Calculated properties

Crystal	Symmetry	System	Method	Result
Sc3Mg2Cu2 intermetallic	#65	-	r²SCAN	plasma frequency 3.87 eV; Fermi velocity v_F (rms) 3.56 ×10⁵ m/s; ρλ 12.7 ×10⁻¹⁶ Ω m²; ħω_p,min 2.86 eV; ħω_p (max) 4.39 eV; ρ × λ (best axis) 9.95 ×10⁻¹⁶ Ω m²
Rb3PmSb2Te6	#12	-	r2SCAN+rVV10	conduction-band effective mass along a 0.35 m0; electron m* (∥ b) 0.38 m0; m_e* (⊥ ab) 3.8 m0
Zr2MoIn intermetallic	#123	-	r²SCAN	absolute value of eQV_zz/h at the molybdenum nucleus 4.69 MHz; highest zero-field quadrupole resonance frequency of the Mo nuclei 1.41 MHz; zz component of the In electric-field-gradient tensor in its principal axis system -5.29 ×10²¹ V/m²; EFG asymmetry (In) 0.00; absolute value of eQV_zz/h at the indium nucleus 98.7 MHz; highest zero-field quadrupole resonance frequency of the In nuclei 16.5 MHz
Na2Nb2(P2O7)3	#176	-	r²SCAN	Nb 4d orbital occupancy per atom 2.5; VBM-referenced center of mass of the occupied Nb 4d partial DOS -4.83 eV; P 3p orbital occupancy per atom 1.1; VBM-referenced center of mass of the occupied P 3p partial DOS -5.25 eV; O 2p orbital occupancy per atom 5.0; VBM-referenced center of mass of the occupied O 2p partial DOS -2.89 eV
BaCaGe (barium calcium germanide)	#129	-	r²SCAN	mean net atomic charge of Ba from Bader analysis 1.15 e; mean net atomic charge of Ca from Bader analysis 1.28 e; mean net atomic charge of Ge from Bader analysis -2.43 e
AgPdGaF6 (silver palladium gallium fluoride)	#102	-	HSE	calculated band-gap energy 2.63 eV
Ba2SiO4	#62	-	r²SCAN	electron band mass 0.74 m0
Fr2NaLaCl6 (francium sodium lanthanum chloride)	#225	-	r2SCAN+rVV10	electron density-of-states effective mass 25 m0; effective density of states in the conduction band at 300 K 3.2e+21 cm^-3; energy offset of the second conduction band from the first 0.08 eV; hole eff. mass 2.6 m0; m_dh* 10 m0; VB effective density of states at 300 K 8.3e+20 cm^-3
Rb3Rh2IrSe6 (rubidium rhodium iridium selenide)	#12	-	r²SCAN	formation energy relative to the convex hull 0.0 meV/atom; cohesive energy (E_coh) 3.76 eV per atom; theoretical density 6.48 g/cc; formation energy E_f calculated with spin–orbit coupling (SOC) -0.805 eV per atom
La13Gd3O24 (lanthanum gadolinium oxide)	#1	-	r²SCAN	minimum Gd–O interatomic distance 2.30 Å; minimum La–O interatomic distance 2.38 Å
CsMnSn2Cl8 (cesium manganese tin chloride)	#2	-	r2SCAN+U+rVV10	hole effective mass at 19° from the normal to the bc plane 1.6 m0; hole effective mass m_h* at 11° to the [1−11] axis 2.8 m0; hole effective mass m_h* at 22° to the [011] axis 6.6 m0
Zr7Co2Au2 intermetallic	#44	-	r²SCAN	ΔH_f -0.29 eV per atom
Ba3AcSb3	Cc	121Sb Mössbauer spectrum	r2SCAN+rVV10	⟨δ⟩ relative to InSb 1.18 mm/s
HfCu3Si2 (hafnium copper silicide)	#12	-	r²SCAN	R at λ = 450 nm 50 %; R at λ = 550 nm 49 %; R at λ = 633 nm 49 %; R at λ = 650 nm 49 %
La3AgIn3Ge2	P-62m	-	r²SCAN	G 31.6 GPa; elastic modulus 81.8 GPa; Poisson's ratio 0.29; theoretical density 7.31 g/cc; K 65.2 GPa; universal elastic anisotropy index 0.86
Ca3Cu7Ag2 intermetallic	#166	-	r²SCAN	worst-axis resistivity scaling figure of merit ρ_0 × λ 17.0 ×10⁻¹⁶ Ω m²
La3AlVSe7 (lanthanum aluminum vanadium selenide)	#173	-	r2SCAN+rVV10	hydrostatic pressure coefficient of the energy gap 12.6 meV/GPa; calculated volume deformation potential of the band gap a_V -0.67 eV; calculated a_V (lowest direct gap) -0.64 eV; logarithmic derivative of the magnetic moment with respect to volume 0.14; K 53.2 GPa
NbVCSe2	#156	-	r2SCAN+rVV10	calculated band-gap energy 0.00 eV
Ba2PdPt4Sn3 intermetallic	#115	-	r²SCAN	Sn 5s orbital occupancy per atom 1.6; barycentre of the filled part of the Sn 5s band referenced to the Fermi energy -7.63 eV; Sn 5p orbital occupancy per atom 2.9; barycentre of the filled part of the Sn 5p band referenced to the Fermi energy -3.26 eV
Ag5Mg3F12	P-62m	-	r²SCAN	zz component of the Mg electric-field-gradient tensor in its principal axis system 0.93 ×10²¹ V/m²; EFG asymmetry (Mg) 0.26; absolute value of eQV_zz/h at the magnesium nucleus 4.47 MHz; highest zero-field quadrupole resonance frequency of the Mg nuclei 1.32 MHz
NH4Sm(C2O4)(SO4)·H2O	#14	-	r2SCAN+rVV10	mean atomic volume 9.6 Å^3/atom
Sc2Au2Zn15 intermetallic	#166	-	r²SCAN	width of the hyperbolic region 0.00 eV; mean interband ε″ (800–2500 nm) 50
La2MoTe3O12	#62	-	r²SCAN	mean net atomic charge of La from Bader analysis 2.29 e; mean net atomic charge of Mo from Bader analysis 2.70 e; mean net atomic charge of Te from Bader analysis 2.36 e; mean net atomic charge of O from Bader analysis -1.20 e
Gd2PtAl4Ge2 (gadolinium platinum aluminum germanide)	#139	-	r²SCAN	plasma frequency 3.39 eV; Fermi velocity v_F (rms) 5.12 ×10⁵ m/s; ρλ 22.7 ×10⁻¹⁶ Ω m²; ħω_p,min 1.49 eV; ħω_p (max) 4.01 eV; ρ × λ (best axis) 16.3 ×10⁻¹⁶ Ω m²